Simulation summary

* NaAlSiTe$_4$ in I222, No. 23: r2SCAN+rVV10 static dielectric constant ε$_0$ 11.9
* MgF2 in C2/m: r2SCAN+rVV10 static dielectric constant ε$_0$ 4.2 [lab value: MgF2 (P42/mnm): static permittivity = 5.5]
* BiHg$_2$BeF$_7$ in P1, No. 1: HSE06 static dielectric constant ε$_0$ 21.9
* Sn$_3$SeS$_2$ in P2$_1$/c, No. 14: r²SCAN static dielectric constant ε$_0$ 23.7
* sodium tricyanomethanide (NaC$_4$N$_3$) in R$\bar{3}$c, No. 167: r²SCAN static dielectric constant ε$_0$ 4.3
* BaSn$_3$I$_8$ in R$\bar{3}$m, No. 166: r2SCAN+rVV10 static dielectric constant ε$_0$ 29.5
* zinc phosphorus triselenide (Zn$_2$P$_2$Se$_6$) in C2/m, No. 12: r2SCAN+rVV10 static dielectric constant ε$_0$ 15.3
* CeHfO$_4$ in P2$_1$, No. 4: r²SCAN static dielectric constant ε$_0$ 32.2
* Pb$_2$SnF$_6$ in Pnma, No. 62: r2SCAN+rVV10 static dielectric constant ε$_0$ 32.2
* actinium oxyiodide (AcOI) in P4/nmm, No. 129: r2SCAN+D4 static dielectric constant ε$_0$ 11.1
* thallium perrhenate (TlReO$_4$) in I4$_1$/a, No. 88: r2SCAN+rVV10 static dielectric constant ε$_0$ 9.2
* Ca$_2$MgF$_6$ in P312, No. 149: r²SCAN static dielectric constant ε$_0$ 8.5